First-principles data

r2SCAN-L gives Hf3Ta2WN6 (space group P3m1) (uniaxial strain ∥ [11-20]: +3%) a density of states within about 0.4 eV of the Fermi energy of 0.337 states/eV per atom.
rev-vdW-DF2 predicts that Nb2TaMoSe8 (space group Pmm2) has a density of states within about 0.4 eV of the Fermi energy of 0.661 states/eV per atom.